Q: What does GFN1-xTB (tight binding) give for ordered Ge₀.₁₂₅Si₀.₈₇₅ [Cm] (pressurized to 2 GPa)?
A: The softest optical mode frequency at q = 0 (negative if unstable) is 77.85 1/cm.

Task: estimate the LDA result for AlBP₂ [P-3m1].
Answer: mean density of states in a window of roughly ±0.2 eV centred on E_F 0.302 states/eV per atom

Q: What does PBEsol give for Ag₂NiSn [Pmmn] (pressurized to 10 GPa)?
A: The cell volume per atom is 15 Å³ per atom.

Task: estimate the RPBE+D3 result for ordered GaTe₀.₂₅Se₀.₇₅ [P3m1] (ε_biax = -3% in the (0001) plane, all other strains zero).
Answer: computed direct band gap 0.780 eV